[optB88-vdW//r2SCAN+rVV10] amorphous Al2O3 with no terminating surface groups, reaction SiMe3(NMe2) → SiC4H12N* + CH3* (SiMe3(NMe2) = (dimethylamino)trimethylsilane), 1.11 nm² supercell (remark: r2SCAN+rVV10 missed its lab check on barriers; one patch of a glass that a learned potential made): activation barrier from the adsorbed state = 1.03 eV, apparent barrier (transition state vs. separated reactants) = -0.94 eV
[DFT (PBEsol)] wurtzite AlN with 8.33% Sc on the cation sublattice, (0001) layer biaxially strained by +2%, one quasi-random Al44Sc4N48 structure, one polar domain (remark: not checked against measurements): substrate-clamped piezoelectric constant d33,f in the out-of-plane direction = 9.56 pm/V
[DFT (PBEsol)] S/Ir(111) at 0.25 ML coverage (remark: the added element's arrangement is assumed): E_vac − E_F = 5.09 eV
[r2SCAN meta-GGA] alpha-quartz SiO2, interstitial O, charge +1, C1 symmetry, atom: the defect's O, with 1 O and 1 Si as neighbours: largest eigenvalue of the on-site force-constant matrix (all other atoms held fixed) = 46.0 eV/Å², second-largest eigenvalue of the single-atom Hessian (all other atoms frozen) = 17.0 eV/Å², on-site force constant along the softest direction (all other atoms fixed) = 2.64 eV/Å²